Calculated properties

We ran r2SCAN+rVV10 shifted to the HSE06 gap on C16H28N2O16S2 in P-1 and found that its refractive index at long wavelengths is 1.68, its electronic permittivity is 2.83, its refractive index at 589 nm is 1.72, its birefringence at long wavelengths is 0.273, its birefringence at 589 nm is 0.312 and its Abbe number is 25. When Y2MgVO6 in R-3 is calculated with HSE06, the theoretical band gap is 2.8 eV. When MnCr2TaO8 in Cmmm is calculated with r2SCAN+U, the magnetic moment is 0.0 μB/atom. We ran r2SCAN+rVV10 on C8H7EuO9S in P-1 and found that its gap slope with pressure is 33.7 meV/GPa, its theoretical gap slope with log volume is -0.91 eV, its theoretical least direct gap slope with log volume is -0.92 eV, its log moment slope with log volume is 0.12 and its hydrostatic bulk modulus is 27.1 GPa. When Ba3Nb2O7 in Cmmm is calculated with r2SCAN+rVV10, the plasma frequency is 3.29 eV, the rms Fermi velocity is 5.17 ×10⁵ m/s, the resistivity times mean free path is 24.4 ×10⁻¹⁶ Ω m², the lowest plasma frequency is 0.39 eV, the highest plasma frequency is 4.07 eV and the resistivity times mean free path along best axis is 16.2 ×10⁻¹⁶ Ω m². When CaCo2CP in Cmcm is calculated with r2SCAN, the formation energy is -0.4 eV/atom. When BaCu2TiS4 in I222 is calculated with r2SCAN, the density is 3.96 g/cm³. We ran r2SCAN on LaCrFeP2 in I-4m2 and found that its nearest neighbours (Cr–P) is 2.30 Å, its nearest neighbours (Fe–P) is 2.30 Å and its nearest neighbours (La–P) is 3.14 Å.